Within PBE, a neutral tin vacancy defect (Vac(Sn)) in vacancy-ordered double perovskite Cs2SnI6 (supercell size: 36 atoms) is found to have a net spin moment of the cell of 4 μB and a largest spin moment on one atom of 0.532 μB. Within LDA, Ge2 Hf1 Si2 Zr1 (C2) is found to have a density of states within about 0.4 eV of the Fermi level of 0.345 states/eV per atom. Within PET-MAD-S 1.6 (machine-learned potential), a (100)-oriented In1 N3 Sc2 surface (C2/m) (4.8 Å thick film) is found to have a surface energy of 2.57 J/m2. Within PBE, a barium-for-strontium substitution (Ba(Sr)) in Hf1 O4 Sr2 (Pbam) (1 out of 8) is found to have a substitution energy of 0.78 eV.